Simulation summary

* Ag (#225), vacancy-mediated jump of one W solute atom into an adjacent vacant Ag site, jump vector (0, 0.5, 0.5) in fractional coordinates, jump length 2.9 Å: DFT (PBEsol) (remark: not checked against measurements; sensitive to the k-points; not relaxed in its magnetic state) forward hop barrier 1.09 eV
* GaAs, F_As, charge 0, atom: Ga with 4 As at 2.43 to 2.47 Å, 4.8 Å from the defect: HSE06 ΔSCF on r²SCAN geometries (remark: such values missed their lab check, which had only other elements; one k-point can split like atoms by about 0.3 eV) ΔEB(Ga 2p) relative to the perfect crystal -0.15 eV
* C (Fd-3m), vacancy of C, charge +1, spin 1/2, about C2v symmetry, nucleus: C with 4 C at 1.48 to 1.55 Å, 1.48 Å from the atom with the most spin, mean of 2 alike: r²SCAN on HSE06 geometries (remark: in a test radical the isotropic part was over 25% off the all-electron value) carbon-13 contact hyperfine coupling -12.7 MHz, ¹³C anisotropic hyperfine parameter b (A∥ = a + 2b) 2.16 MHz
* pair of neutral Zr and Te atoms in vacuum, in the lowest electronic state located: scalar-relativistic r²SCAN HOMO energy at 0.8 Å -4.17 eV, HOMO energy at 0.9 Å -4.03 eV, HOMO energy at 1 Å -3.66 eV, HOMO energy at 1.1 Å -3.12 eV, HOMO energy at 1.2 Å -3.72 eV, HOMO energy at 1.3 Å -3.13 eV
* bare W(110), reaction Ru(tmm)(CO)3 → C7H5O3Ru* + H* (by C-H scission; Ru(tmm)(CO)3 = tricarbonyl(trimethylenemethane)ruthenium) at a full inhibitor layer of trimethoxy(propyl)silane (bound by Si(nPr)(OMe)3 → SiC5H13O2* + CH2O* + ½ H2; 2.0 per nm²), 1.48 nm² cell: r²SCAN+rVV10 (remark: an unconfirmed saddle; the inhibitors move aside, over an unknown barrier) Bader charge on the reacting W atom in the transition state 0.38 e, Bader charge on the reacting C atom in the transition state -0.36 e, Bader charge on the reacting H atom in the transition state -0.17 e
* H2O2 + Ge(OH)3(SGeH3) → Ge(OH)3(OOH) + SH(GeH3) (in water), purely implicit solvation in pure water, undissociated molecules at 1 M: LC-ωPBE-D3(BJ)/SMD//B3LYP-D4 (remark: checked against only a few measurements) ΔG_rxn at 25 °C 27.5 kJ/mol
* the aqueous cleavage of the Si-N bond of Si(NH2)2F-N(SiH3)2 (a cluster model of silicon nitride) by water (helped by H3PO4), 3 further explicit waters, etchant at 1 mol/L, associative path: ωB97M-V/SMD//B3LYP-D4 (remark: this method missed its lab check) electronic energy of INT3 (adduct) relative to the separated reactants -129.6 kJ/mol, electronic energy of the fourth transition state relative to the separated reactants (Si-O forms) -120.5 kJ/mol, E_rel of intermediate 4 (adduct, electronic energy, zero at isolated reactants) -143.9 kJ/mol, electronic energy of the fifth transition state relative to the separated reactants (H transfer) -135.5 kJ/mol, ΔE_elec(separated reactants → adduct IM5) -137.5 kJ/mol, electronic energy of the sixth transition state relative to the separated reactants (H transfer) -109.7 kJ/mol
* the reaction CCHCHC(C)C* → CCHCHCC* + C* on Ru(10-15): RPBE//rev-vdW-DF2 (remark: not checked against measurements) reaction energy for separately adsorbed reactants and products -0.97 eV
* GB diffusion of F in bcc Mo (along the Σ5(310)[001] STGB): DFT (r2SCAN) (remark: this method missed its lab check) segregation energy, E_seg, with respect to the most stable bulk site in Mo (negative for attraction) -2.37 eV
* GaN, La_Ga, Δμi = 0 for all elements, relative to the elemental phases: hybrid DFT (HSE06) (remark: a hybrid suits this metal reservoir poorly; not checked against measurements) formation energy with the Fermi level at midgap 0.61 eV, lowest-formation-energy charge state at midgap 0.00 e, E_f(q = +1, EF = E_VBM) 0.55 eV, E_f(q = 0, EF = E_VBM) 0.61 eV
* 2H-WSe2 (P63/mmc), interstitial Ti, in the growth that favours it most, with chemical potentials relative to the elements of -2.1 eV for Ti: r²SCAN+rVV10 with HSE06 band edges (remark: a lower state may be missing; an unsure finite-size correction; not checked against measurements) E_f(q = +4, EF = E_VBM) 3.27 eV
* SiH4 adsorbed on bare AlN(10-10), coverage 1.08 per nm², intact: r²SCAN+rVV10 (remark: at best metastable, as a reacted form is lower in r2SCAN+rVV10) E_def(surface) 0.05 eV, E(adsorbate in adsorbed geometry) − E(relaxed free adsorbate) 0.09 eV, interaction energy of the deformed adsorbate and surface -0.72 eV, non-local van der Waals contribution to the adsorption energy -0.17 eV, zero-point energy change upon adsorption (ΔZPE) 0.05 eV, harmonic wavenumber of the highest-frequency adsorbate mode 2296 1/cm
* SiO2 (amorphous, 4.1 surface OH per nm²), C atom (in C5H13O2Si; bonded to 2 H and 2 C) of the adsorbed product of the step O-H* + Si(nPr)(OMe)3 → O-Si(nPr)(OMe)2* + MeOH, adsorbate coverage of 0.69 per nm²: HSE06 ΔSCF on r²SCAN+rVV10 geometries (remark: its lab check passed, but had no case like this; one small patch, and a learned potential made the glass; the surface is metastable, as it has a lower form; the product may have lower forms) binding energy Eb of the carbon 1s level with respect to the vacuum level of the surface without adsorbates (calibrated to one measured line) 290.89 eV
* Si, Tc_i, charge 0, spin 1/2, about D2d symmetry, nucleus: Si with 4 Si at 2.35 to 2.36 Å, 4.52 Å from the atom with the most spin, mean of 8 alike: DD-PBE0 on HSE06 geometries (remark: sensitive to the k-mesh) atomic spin population (Voronoi partitioning) 0.008 electrons
* beryllium- and zirconium-codoped wurtzite AlN, with 12.5% and 12.5% of cation sites occupied, respectively, relaxed lattice parameters and positions (zero stress), one Al36Be6Zr6N48 SQS, no configurational averaging: DFT (LDA) (remark: the same calculation in r2SCAN+rVV10 missed its lab check) εxx^∞ (x ⊥ c) 5.21, out-of-plane optical dielectric constant (parallel to c) 5.47
* a-InGaZnO (In:Ga:Zn = 2:3:1), metal atom (of those within 4 Å) whose 1s level changes most at interstitial H (charge +1): LAK on r²SCAN geometries (remark: such values missed their lab check; a learned potential made the glass) average magnitude of C_Q(⁷¹Ga) over 5 such Ga sites 18.3 MHz, ⁷¹Ga nuclear quadrupole coupling constant C_Q (smallest absolute value, 5 sites with Ga in that position) 8.3 MHz, maximum absolute ⁷¹Ga quadrupolar coupling constant C_Q among 5 sites where that atom is Ga 25.7 MHz, SD (1σ) of absolute ⁷¹Ga C_Q values (5 Ga sites) 7.5 MHz
* the reaction Co(CO)3(NO)* → Co(CO)3* + NO* on Si-terminated CoSi2(111): rev-vdW-DF2 (remark: this method puts whole depositions too far uphill) reaction energy for separately adsorbed reactants and products -1.33 eV
* a-Al2O3 with an OH site density of 7.2 sites/nm², reaction HfCl4 → HfCl3* + Cl*, 10 Pa gas pressure, 1.11 nm² cell: transition-state theory on optB88-vdW//r²SCAN+rVV10 (remark: r2SCAN+rVV10 missed its lab check on sticking probabilities; includes a surface proton's move; one patch of a glass that a learned potential made; other bonds change too; the slab has a lower form) log10 k_fwd (k_fwd in s⁻¹, adsorbed reactant) at 250 °C 11.7
* [Au(NH3)2(OH)(H2O)]2+ cation in aqueous media, singlet with a square-planar ligand arrangement: ωB97M-V/SMD//B3LYP-D4 with no outer waters Wiberg bond index (WBI) for Au–N(ammonia) 0.43, WBI(Au–OH) 0.60, Wiberg bond index for Au–O(aqua) 0.27
* freestanding ZrO2 membrane with (101) faces and 8 cation layers, derived from the polar oIII polymorph (Pca2_1), polar axis [001], F-substituted surfaces, 3 O per 37 Å² on each face exchanged for 2 F apiece: one-shot HSE06 on r²SCAN+rVV10 orbitals and geometries (remark: not checked against measurements; it may have no barrier to the lower form; only metastable; the k-mesh can miss a band edge) electron affinity χ of the positively poled surface, referenced to the bulk conduction band minimum 3.99 eV, depth of the bulk conduction band minimum below the vacuum level of the negative polar face 5.03 eV
* rutile TiO2 with 1 Sr for Ti and 1 O vacancy in 8 formula units, lowest arrangement found, stress-free, space group Cm, the ideal rutile cell's axes a ≤ b: DFT (PBEsol) (remark: not checked against measurements; undoped rutile TiO2 comes out much too soft; includes local shifts around the defects) polar displacement parallel to a averaged over titanium sites 0.014 Å, avg. Ti polar shift ∥ b 0.014 Å, average Ti polar off-centering along c 0.011 Å, ionic polarization calculated from formal charges 3.4 μC/cm²
* aqueous-phase oxidation of Si(GeH3)(OH)2-GeH3 (a cluster representing SiGe) at the Si-Ge bond by the HO2⁻ ion, 3 additional explicit water molecules, 1 M etchant, stepwise oxidation: r²SCAN-D4/SMD//B3LYP-D4 (remark: this method missed its lab check) ΔG of the reactant complex vs. separated reactants (25 °C) -25.7 kJ/mol, Gibbs free energy of the first transition state (Si-O bond formation) relative to the separated reactants at 25 °C 14.5 kJ/mol, free energy of the adduct intermediate relative to the isolated reactants at 25 °C -13.5 kJ/mol, Gibbs energy at 25 °C of the 2nd TS (forming bond Ge–O, breaking bonds Si–Ge and O–O, one hydrogen transfer) minus that of the separated reactants -24.2 kJ/mol, Gibbs free energy of the product complex relative to the separated reactants at 25 °C -473.0 kJ/mol
* TiO2 in the rutile structure, (100) film at -2% biaxial strain, space group Pnnm: r²SCAN+rVV10 (remark: not checked against measurements) strain energy referenced to the fully relaxed, stress-free cell 25.2 meV per formula unit, ½(σ11 + σ22) in the film plane (positive when tensile) -6.6 GPa
* a-InGaZnO (In:Ga:Zn = 4:1:1), O atom (neighbours In at 2.05 Å (which has 5 O), In at 2.11 Å (6 O), Zn at 2.16 Å (5 O), In at 2.19 Å (6 O)), sample 3, generated by quenching, no defect introduced: LAK ΔSCF on r²SCAN geometries (remark: not checked against measurements; a learned potential made the glass) O 1s core-level binding energy shift relative to the O average in the defect-free film 0.12 eV
* self-supporting (110)-cut sheet of orthorhombic HfO2 (polar space group Pmn2_1, No. 31) made up of 5 layers of cations, indices referred to a 3.4 × 5.1 × 3.8 Å cell, in-plane lattice parameters optimized, as-cut areas used, clean surfaces: r²SCAN+rVV10 (remark: not checked against measurements; the film left that phase as it relaxed, and what it became depends on the search) lower principal in-plane strain from the bulk's lattice (positive if tensile) -8.31 %, higher principal in-plane strain from the bulk's lattice (positive if tensile) -2.14 %, energy gained by relaxing the in-plane lattice 80.9 meV per cation
* zinc-blende SiGe, B_Si-V_Si complex, alloy with ordered site occupancies, energetically preferred defect structure taken separately for each charge: DFT (r2SCAN) (remark: the spin is unsure; the pair may not be bound; not checked against measurements) lowest principal value of the force dipole tensor at defect charge q = -2, Fermi level at the top of the valence band (positive when it dilates the crystal) -16.8 eV, second-largest principal value of the elastic dipole tensor Pij at q = -2 with the Fermi level at the valence band edge (positive sign for expansion) -15.1 eV, largest elastic dipole eigenvalue at charge -2, Fermi energy at the valence-band maximum (positive if the lattice expands) -10.3 eV
* one nitrogen atom per cell adsorbed on MnP-type PtSi(010), surface area per cell: 134 Å²: PBEsol with spin–orbit coupling + Boltzmann transport (remark: the same calculation in r2SCAN missed its lab check on pure metals) 1 - p (0 for a specular surface) 0.687, direction-averaged (ρ − ρ_bulk)·d per surface of a thick film 19.07 μΩ cm nm, one surface's contribution to (ρ − ρ0)d in a thick film with current along [100] 18.46 μΩ cm nm, one surface's contribution to (ρ − ρ0)d in a thick film with current along [001] 19.63 μΩ cm nm, non-specular (diffuse) scattering cross section per defect 49.7 Å², Δ(ρd) at 1 defect/nm², relative to the clean surface 13.81 μΩ cm nm
* a (001) superlattice of rutile TiO2 and SiO2, 2 and 1 cation planes in turn, stress-free, space group P21/c, the ideal rutile cell's axes a ≤ b, single domain at 0 K and fixed strain: DFT (PBEsol) (remark: the same calculation in r2SCAN+rVV10 missed its lab check; undoped rutile TiO2 comes out much too soft) finite-field dielectric constant along the stacking direction between ±1 MV/cm 52.3, induced polarization perpendicular to the layers at E = 1 MV/cm 4.54 μC/cm², stored energy density ∫E dP from 0 to 1 MV/cm normal to the layers 2.26 J/cm³
* 4H-SiC, H_i-O_i complex, 4H polytype, charge -1, atom: O with 1 C at 1.41 Å and 1 Si at 1.63 Å, part of the defect: DFT (r2SCAN) ground-state q_Bader(O) -1.44 e
* magnesium- and niobium-codoped wurtzite GaN, with 16.7% and 8.33% of cation sites occupied, respectively, zero external stress, random alloy modelled by one Ga36Mg8Nb4N48 SQS, no domain walls: DFT (PBEsol) (remark: the same calculation in r2SCAN+rVV10 missed its lab check) piezoelectric modulus d33 5.1 pm/V, piezoelectric modulus d31 -2.2 pm/V, piezoelectric modulus d15 -3.4 pm/V, effective piezoelectric coefficient d33,f of a clamped film along c 3.64 pm/V
* strontium- and zirconium-codoped wurtzite AlN, with 25% and 25% of cation sites occupied, respectively, relaxed lattice parameters and positions (zero stress), one Al24Sr12Zr12N48 SQS, no configurational averaging: DFT (LDA) (remark: the same calculation in r2SCAN+rVV10 missed its lab check) k_t² 16.7 %
* gaseous AsOBr2, name: dibromooxoarsenic: ωB97M-V without VV10//ωB97X-D3(BJ) μ 2.20 D